DFT results

With optB88-vdW, we obtain for substitutional Ba in body-centered cubic niobium metal (with 12.5% barium) a density of states within about 0.4 eV of the Fermi level of 1.316 states/eV per atom.
Calculations on a Ga-for-Fe substitution (next to 8 Fe) in D03 triiron aluminide (with 4.17% gallium) with r2SCAN yield a density of states within about 0.4 eV of the Fermi level of 0.757 states/eV per atom, a spin polarisation near the Fermi level of -54.02 %, a net spin moment of the cell of 56.2 μB and a largest spin moment on one atom of 2.688 μB.
Calculations on ScIn2Al2N5 (Cm) with r2SCAN yield a formation energy of -0.99 eV per atom.
With r²SCAN+rVV10, we obtain for the (001) facet of cadmium hexafluorozirconate (CdZrF6) (Fm-3m) (16.9 Å thick) an electron affinity of 3.78 eV.